r2SCAN+rVV10 predicts that a short-circuited SrRuO3(001)/wurtzite GaN(0001)/SrRuO3(001) capacitor with RuO2-terminated electrodes (8 cation planes thick, cubic perovskite SrRuO3 strained to fit the film, single domain, at the interface that the polarization points away from) (remark: not checked against measurements; an electrode reconstructed; an interface reacted) has an areal density of contacts from the film's Ga to the electrode's Ru of 5.1 per nm², a shortest length of contacts from the film's Ga to the electrode's Ru of 2.93 Å and a mean length of contacts from the film's Ga to the electrode's Ru of 3.04 Å.